{"formula": "DyCoGa", "sg": "Pnma", "xc": "r2SCAN", "ρλ along the worst axis [×10⁻¹⁶ Ω m²]": 35.4}
{"formula": "CsKHfO3", "sg": "Cmcm", "xc": "r2SCAN", "V_zz(Cs) [×10²¹ V/m²]": 11.9, "EFG asymmetry parameter η at the Cs site": 0.50, "Cs quadrupolar coupling magnitude [MHz]": 0.985, "highest-frequency Cs NQR line [MHz]": 0.206, "V_zz(K) [×10²¹ V/m²]": -2.10, "EFG asymmetry parameter η at the K site": 0.71}
{"formula": "Ni4Pd5", "sg": "Immm", "xc": "r2SCAN", "density of electronic states at ε_F [per eV per atom]": 0.96}
{"formula": "brownmillerite-type Ca2MnFeO5", "xc": "r2SCAN+U", "energy separation to the next valence band of the same spin [eV]": 0.00}
{"formula": "Mg8In2Ga", "sg": "Immm", "xc": "r2SCAN", "ε″ (interband, 0.5 eV)": 65, "ε″ (interband, 0.75 eV)": 39, "ε″ (interband, 1 eV)": 32, "ε″ (interband, 1.25 eV)": 53, "ε″ (interband, 1.5 eV)": 71, "ε″ (interband, 2 eV)": 37}
{"formula": "HfAuZn11", "sg": "C2/m", "xc": "r2SCAN", "ε″ (interband, 0.5 eV)": 81, "ε″ (interband, 0.75 eV)": 61, "ε″ (interband, 1 eV)": 44, "ε″ (interband, 1.25 eV)": 30, "ε″ (interband, 1.5 eV)": 26, "ε″ (interband, 2 eV)": 27}
{"formula": "Ca2NiCuN", "sg": "P4/mmm", "xc": "r2SCAN", "avg. Im ε_inter for λ from 800 to 2500 nm": 19}
{"formula": "Sr5PbS6", "sg": "C2/m", "xc": "r2SCAN+rVV10", "n-type DOS effective mass [m0]": 1.0, "effective density of states for electrons at room temperature [cm⁻³]": 2.6e+19, "energy separation between the two lowest conduction bands [eV]": 0.57, "effective mass of holes [m0]": 3.6, "valence band DOS mass [m0]": 5.3, "N_V (300 K) [cm⁻³]": 3e+20}
{"formula": "PbFePtO6", "sg": "P-3", "xc": "r2SCAN", "Fe–O nearest-neighbor distance [Å]": 1.81, "Pt–O nearest-neighbor distance [Å]": 1.97, "Pb–O nearest-neighbor distance [Å]": 2.22}
{"formula": "Pr2MoO6", "sg": "I41/acd", "xc": "r2SCAN", "avg. Bader charge (Pr) [e]": 2.24, "avg. Bader charge (Mo) [e]": 2.75, "avg. Bader charge (O) [e]": -1.21}
{"formula": "Co(VO)2(PO4)2·4H2O", "sg": "P-1", "xc": "r2SCAN+U shifted to the HSE06 gap", "refractive index n (λ → ∞)": 1.70, "high-frequency dielectric constant": 2.90, "index of refraction n for 589 nm light": 1.72, "long-wavelength refractive-index anisotropy": 0.178, "optical anisotropy Δn (589 nm)": 0.191, "Abbe no.": 44}
{"formula": "C20H14BN", "sg": "P21", "xc": "r2SCAN+rVV10", "CBM effective mass [m0]": 9.50}
{"formula": "Mo5NiIr4", "sg": "P4/mmm", "xc": "r2SCAN", "4d-projected local density of states at the Fermi level per eV per molybdenum atom": 0.65, "3d-projected local density of states at the Fermi level per eV per nickel atom": 0.83, "5d-projected local density of states at the Fermi level per eV per iridium atom": 0.37}
{"formula": "Rb3Sc(OH)6", "sg": "R-3c", "xc": "r2SCAN", "avg. Bader charge (Rb) [e]": 0.87, "avg. Bader charge (Sc) [e]": 2.15, "avg. Bader charge (O) [e]": -1.30, "avg. Bader charge (H) [e]": 0.51}
{"formula": "K2LiReO4", "sg": "I-4", "xc": "r2SCAN", "valence-band hole effective mass within the ab plane [m0]": 17, "c-axis hole effective mass [m0]": 3.2}
{"formula": "Ba2TiVS6", "sg": "P-3m1", "xc": "r2SCAN", "V_zz(S) [×10²¹ V/m²]": 3.34, "EFG asymmetry parameter η at the S site": 0.51, "S quadrupolar coupling magnitude [MHz]": 5.61, "highest-frequency S NQR line [MHz]": 2.92}